At the r2SCAN+SOC level, the (110) face of Y<sub>4</sub>RuPt<sub>3</sub> in P4/mmm, no. 123 (slab thickness = 9.7 Å) (remark: doubtful: it includes the strain energy of another functional's geometry) shows a surface energy of 1.29 J/m2.
At the MS-B86bl level, RbMnI<sub>3</sub> in P-1, no. 2 shows a largest spin moment on one atom of 4.301 μB.